Crystal, Space group, Method, Remark, Enthalpy of mixing ΔH_mix from the R-3m end members Ta6Fe7 and Nb6Fe7 [meV atom⁻¹]
Ta3Nb3Fe7, R3m, optB86b-vdW, doubtful: it includes the strain energy of another functional's geometry, 1.301